compound & symmetry & case & functional & remark & result \\
\hline
W2Ir4CuNi & P4/nmm & +1.5% (001) biaxial strain & PET-OMAD-S (machine-learned potential) & - & strain energy per atom 7.058 meV/atom; average in-plane stress (tensile positive) 5.407 GPa \\
In2Ga2P3As & Pm & -0.75% biaxial strain in the (001) plane & SevenNet-l3i5 (machine-learned potential) & - & strain energy per atom 1.008 meV/atom; average in-plane stress (tensile positive) -0.889 GPa \\
argutite (GeO2) & - & under uniaxial strain of +1% in the [100] direction & PET-OMat-S (machine-learned potential) & - & strain energy per atom 0.448 meV/atom; uniaxial stress (tension positive) 1.715 GPa \\
Cu3N & Pm-3m & -0.8% (110) biaxial strain & r2SCAN meta-GGA & - & strain energy per atom 0.953 meV/atom; average in-plane stress (tensile positive) -1.419 GPa \\
Cr2S3Se & P3m1 & -0.5% (0001) biaxial strain & optB88-vdW & - & strain energy per atom 0.647 meV/atom; average in-plane stress (tensile positive) -1.225 GPa \\
CaCoF5 & C2/m & -2% (001) biaxial strain & MACE-MPA-0 (machine-learned potential) & - & strain energy per atom 6.602 meV/atom; average in-plane stress (tensile positive) -3.564 GPa \\
FeNi9Cu2 & P4/mmm & +2.4% uniaxial strain along [001] & PET-OMat-S (machine-learned potential) & - & strain energy per atom 2.719 meV/atom; uniaxial stress (tension positive) 3.392 GPa \\
BaZrPd2Sb2 & P-3m1 & -3% (0001) biaxial strain & MACE-MPA-0 (machine-learned potential) & - & strain energy per atom 21.08 meV/atom; average in-plane stress (tensile positive) -4.550 GPa \\
MnFe3 & R-3m & uniaxially strained by +2.4% along [0001], zero transverse strain & PET-OMat-S (machine-learned potential) & - & strain energy per atom 5.789 meV/atom; uniaxial stress (tension positive) 6.467 GPa \\
TiNb2Mo3 & Cmmm & +0.75% (010) biaxial strain & PET-MAD-S 1.6 (machine-learned potential) & - & strain energy per atom 1.093 meV/atom; average in-plane stress (tensile positive) 1.422 GPa \\
LuBiO4 & P21/c & under uniaxial strain of -0.5% in the [001] direction & PET-MAD-S 1.6 (machine-learned potential) & - & strain energy per atom 0.192 meV/atom; uniaxial stress (tension positive) -0.959 GPa \\
CdHgSeTe & Pmm2 & +2% (010) biaxial strain & r2SCAN meta-GGA & - & strain energy per atom 5.092 meV/atom; average in-plane stress (tensile positive) 1.324 GPa \\
LaSO & Cmce & -3.6% (010) biaxial strain & PET-OMAD-S (machine-learned potential) & - & strain energy per atom 17.03 meV/atom; average in-plane stress (tensile positive) -3.937 GPa \\
θ-Al2Cu & - & -1.2% (100) biaxial strain & SevenNet-0 (machine-learned potential) & - & strain energy per atom 0.915 meV/atom; average in-plane stress (tensile positive) -0.885 GPa \\
Sc5Ag4Zn & P4/mmm & under uniaxial strain of -3% in the [110] direction & HSE06 hybrid DFT & doubtful & strain energy per atom 4.893 meV/atom \\
WRu3 & Imm2 & under uniaxial strain of -3% in the [001] direction & PET-OMAD-S (machine-learned potential) & - & strain energy per atom 15.04 meV/atom; uniaxial stress (tension positive) -12.01 GPa \\